MnFeCo [I4mm], [100], [001] shear strain component = +1.12% | DFT (PBE) (remark: doubtful) | density of states within about 0.2 eV of the Fermi level 1.503 states/eV per atom | mean Fermi velocity 2.514 10⁵ m/s | spin polarisation near the Fermi level -28.06 % | largest spin moment on one atom 1.872 μB | energy relative to the unstrained cell 0.638 meV/atom | shear stress 1.687 GPa
Fe2PtNi [Cmmm], -3% biaxial strain in the (010) plane | DFT (r2SCAN) | calculated band gap 0.00 eV
ordered Hf₀.₅Zr₀.₅O₂ [Pmmn], uniaxial [010] strain of +2% | BLYP | volume 11.9 Å³/atom
Zn₃SSeTe [P3m1] | r²SCANh | calculated band gap 1.49 eV
Ta₂WSi₆ [C222] | PET-OMat-S (machine-learned potential) (remark: without LO-TO splitting) | highest zone-center phonon 416 cm-1
In₆AlBN₂P₆ [Imm2], uniaxial [010] strain of +2.25% | DFT (PBE) | energy relative to the unstrained cell 3.438 meV/atom | uniaxial stress, positive in tension 2.337 GPa
hexagonal pentatantalum trisilicide | PET-OMat-S (machine-learned potential) | formation energy -0.52 eV/atom [expt.: Ta5Si3 (I4/mcm): formation enthalpy = -0.412 eV/atom (298 K)]
Zn8S7Se [P3m1] | DFT (PBE) | hole mass (harmonic mean over directions) 0.439 m_e